HSE12s gives a neutral Au-site vacancy (site 3 of 3) in Pd3Au2Al (C2/m) (periodic cell with 36 atoms) a density of states within about 0.4 eV of the Fermi level of 0.224 states/eV per atom. DFT-r2SCAN predicts that a (11-20)-oriented surface of V2PdAgS4 (P-3m1) (slab thickness = 7.8 Å) (remark: doubtful) has a density of states within about 0.2 eV of the Fermi level of 0.307 states/eV per atom, a spin polarisation near the Fermi level of 41.40 % and a largest spin moment on one atom of 1.820 μB. r²SCAN+D3(BJ)-ATM gives the (100) surface of MgSc2Ge2 (P4/mbm) (13.9 Å film) a density of states within about 0.2 eV of the Fermi level of 0.351 states/eV per atom. DFT-HSE06 gives a neutral Zr antisite on the Mg site (next to 10 Mg and 2 Zr) in CaMg14Zr (P-6m2) (32 atoms per supercell, pure elements as reference) (remark: doubtful: it includes the strain energy of another functional's geometry) a formation energy of 0.55 eV. DFT-HSE06 gives a (110)-oriented surface of HfPdCuIn (F-43m) (slab thickness = 11.3 Å) a density of states within about 0.2 eV of the Fermi level of 0.354 states/eV per atom. DFT-r2SCAN gives Ca2CuGe2 (C2/m) a density of states within about 0.2 eV of the Fermi level of 0.311 states/eV per atom, a shear modulus (Hill average) of 44.32 GPa, a Young's modulus (Hill average) of 106.8 GPa, a Poisson's ratio (Hill average) of 0.205, a longitudinal speed of sound in a polycrystal of 5.141 km/s and a transverse speed of sound in a polycrystal of 3.131 km/s. SevenNet-0 (machine-learned potential) gives V3Cr3Pd2 (R32) a shear modulus (Hill average) of 31.94 GPa, a Young's modulus (Hill average) of 91.11 GPa, a highest zone-centre vibration of the computed cell of 236.1 cm⁻¹, an energy of mixing from V3Pd and Cr3Pd in the Pm-3n structure of -64.85 meV/atom, a Poisson's ratio (Hill average) of 0.426 and a longitudinal speed of sound in a polycrystal of 5.521 km/s. DFT-PBEsol predicts that Ta2WMn (Pmma) has an elastic Debye temperature of 347.5 K. DFT-HSE06 gives P replacing Te (next to 5 Pb and 1 Sn) in Pb6SnTe7 (R-3) (substitution level 1/14) (remark: doubtful: the cells may differ in a second way, such as a distortion that only some of them made, so their differences needn't come from the stated change) a computed widest gap near the Fermi level of 0.910 eV. DFT-HSE06 predicts that a (001)-cut slab of Sc4TiSb5 (~14 Å thick ({100} of the parent cubic lattice)) has a density of states within about 0.2 eV of the Fermi level of 0.217 states/eV per atom. DFT-r2SCAN gives Nb replacing Al in RuAl2 (I4/mmm) (substitution level 1/18) a lattice constant a of 3.098 Å, a lattice constant c of 8.756 Å, a mean distance from the doped site to its 14 nearest neighbours of 2.841 Å and a change in volume per atom of 2.102 %. optB88-vdW predicts that a (0001)-oriented surface of Pd3AuSb8 (R-3) (slab thickness = 11.3 Å) (remark: doubtful: it includes the strain energy of another functional's geometry) has a surface energy of 1.00 J/m². DFT-r2SCAN gives a neutral As antisite on the Sc site (next to 2 As, 1 S and 3 Te) in Sc8As3Te4S (R-3m) (periodic cell with 32 atoms) a mean outward shift of the defect site's first shell of neighbours of 0.159 Å and a largest shift of a host atom of 0.364 Å. PET-OMat-S (machine-learned potential) gives Co5Ir7 (Cmmm) a shear modulus (Hill average) of 155.1 GPa, a Young's modulus (Hill average) of 379.4 GPa, a highest zone-centre vibration of the computed cell of 231.3 cm⁻¹, a Poisson's ratio (Hill average) of 0.223, a longitudinal speed of sound in a polycrystal of 4.997 km/s and a transverse speed of sound in a polycrystal of 2.984 km/s. rVV10 gives ZrPt4S5Se5 (Cm) a shear modulus (Hill average) of 24.24 GPa, a Young's modulus (Hill average) of 61.39 GPa and a Poisson's ratio (Hill average) of 0.266. DFT-HSE06 predicts that a neutral Ta-site vacancy in TaAu5 (P4/mmm) (periodic cell with 24 atoms) has a density of states within about 0.4 eV of the Fermi level of 0.354 states/eV per atom.